First-principles data

Task: estimate the r²SCAN result for Br_{Te} (site 2 of 2) in Pd13Te3 [Fd-3m, cubic] (substitution level 1/6).
Answer: substitution energy 1.66 eV

Task: estimate the PET-OMat-S (machine-learned potential) result for Fe2Co7Al3 [Immm, orthorhombic].
Answer: volume 11.5 Å³/atom

Q: What does PBEsol+D3(BJ) give for Si_{Ga} (site 2 of 2) in InGa2Al3Sb6 [Cm, monoclinic] (substitution level 1/6) (remark: doubtful: it includes the strain energy of another functional's geometry)?
A: The substitution energy is 1.06 eV.

Q: What does AM05 give for Fe_{Co} in Ti4Co [I4/m, tetragonal] (substitution level 1/5)?
A: The density of states within about 0.4 eV of the Fermi level is 1.357 states/eV per atom.